Calculated properties

| formula | case | method | average bond distance between Cr and the carboxyl O of the ligand [Å] | average Cr–O(hydroxide) bond length [Å] | mean bond length ⟨Cr–Ow⟩ [Å] | number of solute–outer water hydrogen bonds with the solute as donor | number of H-bonds accepted by the solute from the outer waters |
|---|---|---|---|---|---|---|---|
| [Cr(C2O4)(OH)(H2O)3] in water | octahedral, quartet, ligand bound by 2 carboxyl O; ligand, in any protonation state: oxalate | B3LYP-D4/C-PCM with 12 explicit outer waters | 1.989 | 1.922 | 2.023 | 7 | 6 |